Calculated properties

crystal, symmetry, case, functional, remark, result
tetragonal platinum(II) sulfide, -, -, PET-OMAD-S (machine-learned potential), without LO-TO splitting, highest phonon wavenumber at q = 0 (without LO–TO splitting) 461 cm-1
monoclinic Ca5P8, "C2/m, monoclinic", "+2% biaxial strain in the (001) plane, other dimensions held", GGA-PBEsol, -, orientationally averaged effective hole mass (harmonic average) 0.629 m_0; E_strained − E_unstrained 7.007 meV atom⁻¹; mean biaxial stress (tension positive) 2.555 GPa
tetragonal Rb3NbO8, "I-42m, tetragonal", -, evGW@r²SCAN, -, computed E_g (direct) 7.206 eV
CO2, R-3c, at 2 GPa, rVV10, -, electron effective mass 0.72 m_0
tetragonal ScB4P5, "I-4, tetragonal", -, PET-MAD-S 1.6+D3(BJ) (machine-learned potential), -, volume per atom 13.8 A^3/atom
PdPt7Sn, Imm2, -, GGA-PBEsol, -, volume per atom 15.4 A^3/atom
monoclinic Mo3Nb7, "C2/m, monoclinic", on the lattice of Ta3Nb7, r²SCAN, -, average distance from each atom to its closest neighbor 2.816 angstrom; average Mo-site bond length (8 nearest neighbors) 2.849 angstrom
trigonal VTiMoS6, "P3m1, trigonal", -, r²SCAN+D3(BJ), -, net magnetic moment μ 0.11 μB/atom